DFT results

With HSE06 ΔSCF on r2SCAN+rVV10 geometries, we obtain for a surface Ti atom (bonded to 5 O, and to O of the adsorbate; 0.7 Å below the adsorbate-free surface's top heavy atom) beside intact adsorbed acetic acid on clean anatase-TiO₂(101) slab (surface concentration Γ = 0.86 nm⁻²) (remark: its calibration, in a metal, may not carry over; less sure for a transition metal in a compound) a BE(Ti 2p3/2) relative to E_vac of the surface prior to adsorption (single-line experimental calibration) of 463.84 eV.